DFT results

[r2SCAN+rVV10//rev-vdW-DF2] the reaction NH3* + I* → NH2* + HI* on Si-terminated hexagonal MoSi2(10-11) (remark: not checked against measurements; the surface itself rearranges): reaction energy (each species adsorbed separately) = 1.09 eV
[DFT-r2SCAN] Cu (copper) (Fm-3m, #225), stretched along [210], otherwise unconstrained: strain energy (at 1% tensile strain) = 0.5 meV/atom, strain energy (at 2.5% tensile strain) = 2.6 meV/atom, strain energy (at 5% tensile strain) = 9.8 meV/atom, strain energy (at 6.2% tensile strain) = 14.6 meV/atom, strain energy (at 7.5% tensile strain) = 19.6 meV/atom, strain energy (at 8.8% tensile strain) = 24.6 meV/atom
[RPBE + transition-state theory with r2SCAN vibrations] the Al vacancy on Al/Ru-terminated Os2Al3-type Ru2Al3(110), ideal cut (remark: the same calculation in r2SCAN missed its lab check on pure metals' adatoms; its lowest form is Ru vacancy plus Ru on Al's site; this ideal face wouldn't be stable in equilibrium; uses lower magnetic states in which it wasn't relaxed): log10 of the defect's own diffusion coefficient in cm²/s at 300 °C (along [-110]) = -7.9, log10 of the surface mass-transport diffusivity δD in cm³/s at 100 °C (along [-110], stoichiometric crystal) = -38.8, log10 of the surface mass-transport diffusivity δD in cm³/s at 300 °C (along [-110], stoichiometric crystal) = -28.6, log10 of the surface mass-transport diffusivity δD in cm³/s at 400 °C (along [-110], stoichiometric crystal) = -25.8
[r2SCAN+rVV10] H2O adsorbed on AlN(0001), with OH on three in four of the top Al atoms and H2O on the rest, coverage 1.00 per nm², intact (remark: the slab has an unscreened polarization field; the surface is metastable, as it has a lower form): net Bader charge on the adsorbate = 0.05 e, vacuum level shift on adsorption = 0.15 eV
[r2SCAN+rVV10] wurtzite-structure GaN with 41.7% of its cation sites occupied by Er, unstressed, disorder represented by a single Ga28Er20N48 quasirandom cell (remark: this method missed its lab check): optical permittivity perpendicular to c = 6.04, optical permittivity along c = 6.11
[transition-state theory on r2SCAN+rVV10] hydrogenated amorphous silicon carbonitride (SiCN:H) with 39% H (modelled as Si36N22C28H54), reaction Si-H + HBr → Si-Br + H2 of one molecule with one Si-H bond, at one 1.47 Å bond picked as typical, with the attacked Si bonded to 1 H and 3 N, and the leaving H to 1 Si (remark: not checked against measurements; the glass is a bond-switching model; no tunnelling or back reaction): log10 of the prefactor in s⁻¹ (including the zero-point term, 25 °C) = 12.8, log10 of the rate constant in s⁻¹ (once the molecule is beside the bond, 400 °C) = 2.0, log10 of the rate per bond in s⁻¹ (in equilibrium with the gas at 1 bar, 400 °C) = -1.3, log10 of the prefactor in s⁻¹ (including the zero-point term, 400 °C) = 12.7, log10 of the rate constant in s⁻¹ (once the molecule is beside the bond, 900 °C) = 6.6, log10 of the rate per bond in s⁻¹ (in equilibrium with the gas at 1 bar, 900 °C) = 1.9
[PBEsol on rescaled r2SCAN geometries] AuAl2 (purple gold) (Fm-3m, #225), V_Au–O complex, nearest neighbors of O: 3 Al (remark: not checked against measurements): binding energy of interstitial O to the vacancy (positive if they attract, without zero-point energy) = 1.92 eV, binding energy of interstitial O to the vacancy (positive if they attract, with zero-point energy from r2SCAN) = 1.93 eV
[LAK on r2SCAN geometries] low-density a-InGaZnO4 (ρ = 5.24 g/cm³), Ga atom (neighbours O at 1.84, 1.85, 1.86 and 1.86 Å; nearest metal In at 3.04 Å; 1.95 Å from the defect) at an O vacancy (charge +2; the missing O was bonded to 2 In, 1 Ga and 1 Zn; nearest metals Zn at 1.9 Å, Ga at 2.0 Å, In at 2.3 Å, In at 3.1 Å and In at 3.6 Å) (remark: such values missed their lab check; a learned potential made the glass; includes a lasting rearrangement of the glass): quadrupole coupling C_Q of ⁷¹Ga = 6.6 MHz, field-gradient asymmetry η = 0.85
[HSE06+rVV10 on r2SCAN+rVV10 geometries] one Mo atom on suspended single-layer 1H-WSe2 with a vacancy cluster of one W plus its six nearest-neighbour Se atoms (remark: the same calculation in r2SCAN+rVV10 missed its lab check; the empty opening is metastable): binding energy (at its deepest site, against the free atom, positive if bound) = 5.81 eV, energy relative to the free atom (at the transition state for passing through) = -5.67 eV, energy relative to an adatom on the pristine sheet (at its deepest site) = -5.05 eV, energy relative to an adatom on the pristine sheet (at the transition state for passing through) = -4.92 eV
[r2SCAN+rVV10] GaN (0001) face bearing H2O on one in four first-layer Ga atoms and OH on all the others, once it has adsorbed 1.0 HF/nm², in-plane supercell area: 1.05 nm2 (remark: the polar slab has an unscreened field; the starting surface has a lower form): highest occupied level of the slab's upper half (relative to vacuum) = -6.65 eV, lowest unoccupied level of the slab's upper half (relative to vacuum) = -3.17 eV
[PBE0-D3(BJ)//ωB97X-D3(BJ)] dissociative electron attachment to gas-phase Pt(CO)3(PH3) producing Pt(CO)2(PH3)⁻ and CO (remark: not checked against measurements): thermochemical threshold energy at 0 K = -0.01 eV
[DFT-r2SCAN] the asymmetric 101° grain boundary (-1 -2 0)/(0 2 1) in C49 ZrSi2 (remark: not checked against measurements): grain boundary energy = 0.87 J/m²